Formula & Case & Functional & Remark & log₁₀ of the forward rate constant k_f (s⁻¹) at 200 °C & log₁₀ of the forward rate constant k_f (s⁻¹) at 300 °C & log₁₀ of the forward rate constant k_f (s⁻¹) at 400 °C & Base-10 logarithm of the per-site reverse rate constant in s⁻¹ at 300 °C and unit coverages \\
\hline
the reaction Mo(acac)* → Mo(CH3C(O)CC(CH3)O)* + H* on Mo(110) & acac: acetylacetonate & harmonic transition-state theory on optB88-vdW//rev-vdW-DF2 & the same calculation in rev-vdW-DF2 missed its lab check on barriers & 8.0 & 8.9 & 9.6 & 4.4 \\